First-principles data

1. TiMo (No. 166): LAK N(E) within ~0.2 eV of E$_F$ 1.058 states/eV per atom, average Fermi velocity 4.412 10⁵ m/s
2. ZrNb$_3$N$_4$ (No. 166), under 2 GPa pressure: GGA-PBEsol (remark: doubtful) N(E) within ~0.2 eV of E$_F$ 0.452 states/eV per atom